DFT results

We ran rev-vdW-DF2 on the band of the Si-O stretch of OH bonded to Si (mixed with the bend of OH bonded to Si; motion of the slab's own bonds; 6 modes per cell) at the reacting site before the step O-H* + Mo(NtBu)2(NMe2)2 → O-Mo(NtBu)2(NMe2)* + HNMe2 on α-cristobalite SiO2(101) slab bearing 4.9 single silanols (≡Si-OH) per square nanometer of surface (slab model with a cell area of 1.6 nm²) and found that its mean internuclear distance r of the bonds taking part in the stretch is 1.645 Å.